Crystal & Space group & System & Theory & Remark & Result \\
\hline
rhombohedral ordered Hg$_{0.8}$Zn$_{0.2}$Se$_{0.2}$Te$_{0.8}$ & No. 160 & under uniaxial strain of -1% in the [0001] direction & GAM & - & average volume per atom 36.4 A^3/atom \\
cubic ordered Zn$_{0.5}$Cd$_{0.5}$Al$_{2}$O$_{4}$ & No. 216 & under 8 GPa & PBEsol & - & average volume per atom 9.7 A^3/atom \\
monoclinic In$_{4}$AlN$_{2}$As$_{3}$ & No. 8 & - & MACE-MPA-0 (machine-learned potential) & doubtful & ΔE$_{f}$ -0.05 eV atom⁻¹ \\
monoclinic Tl$_{2}$SiS$_{3}$ & No. 12 & - & SG4 & doubtful & CBM effective mass 0.46 mₑ \\
LaMn2In2B & P4/mmm & - & PBEsol+DMFT & - & largest long-lived d-shell local moment in the paramagnetic state 2.731 Bohr magnetons; maximum instantaneous local moment of a d shell 3.109 Bohr magnetons \\
trigonal Ti$_{2}$Ir$_{3}$Ru$_{3}$ & No. 164 & - & MACE-MPA-0 (machine-learned potential) & - & average volume per atom 14.3 A^3/atom \\
triclinic C$_{3}$H$_{6}$N$_{8}$ & No. 2 & under 4 GPa & rVV10 & - & CBM effective mass 4.12 mₑ \\
orthorhombic Au$_{3}$AgIn$_{3}$Sb$_{2}$ & No. 22 & - & PBEsol & - & N(E) within ~0.4 eV of E$_{F}$ 0.332 states/eV per atom \\
tetragonal Zr$_{2}$AgNi$_{3}$In$_{2}$ & No. 115 & under uniaxial strain of +3% in the [001] direction & LDA & - & N(E) within ~0.2 eV of E$_{F}$ 0.684 states/eV per atom \\
rhombohedral Ca$_{2}$AuO$_{2}$Cl & No. 166 & (0001)-plane biaxial strain: +2%, cell clamped out of plane & HSE06 & doubtful: the k-points may have missed a band edge, or a crossing of bands & directionally averaged hole effective mass (harmonic mean) 0.902 mₑ \\
trigonal Mg$_{3}$Cd$_{3}$S$_{4}$Se$_{2}$ & No. 156 & (0001)-plane biaxial strain: +3%, cell clamped out of plane & PBEsol+D3 & - & directionally averaged hole effective mass (harmonic mean) 0.486 mₑ \\
tetragonal Y$_{2}$Sc$_{2}$Ge$_{2}$N & No. 139 & - & MS2 & - & N(E) within ~0.2 eV of E$_{F}$ 0.763 states/eV per atom \\